Formula & Symmetry & Case & Theory & Largest spin moment on one atom [μB] & Largest orbital moment on one atom, in size [μB] \\
\hline
Na3MnH6 & R-3 & (11-20) plane strained biaxially by -3.6%, remaining dimensions unchanged & PBEsol+SOC & 2.084 & 0.080 \\